| Formula | System | Method | Remark | Free-surface segregation energy from a substitutional site in bulk W (negative if bound) (solute at its most stable site on either fracture surface) [eV] |
|---|---|---|---|---|
| F-doped Σ5 (210)[001] symmetric tilt grain boundary of bcc W | one solute atom per 0.90 nm² | r2SCAN meta-GGA | not checked against measurements | -7.31 |